Calculated properties

With DFT (PBEsol), we obtain for Al₂InN₇Sc₄ (R3̄m, No. 166) a volume of 10.6 Å³ per atom.

With DFT (PBEsol), we obtain for AgGaY (C2/m, No. 12) a volume of 20.4 Å³ per atom.

Calculations on Rh₂TaV₅ (P4̄m2, No. 115) (-2% (001) biaxial strain) with HSE06 hybrid DFT (remark: doubtful: the average over energy may be far from the value at the Fermi level itself, and can even change the other way) yield a density of states within about 0.2 eV of the Fermi level of 0.308 states/eV per atom.

With HSE06 hybrid DFT, we obtain for MgPbSe2 (I-42d) a formation energy of -0.87 eV per atom.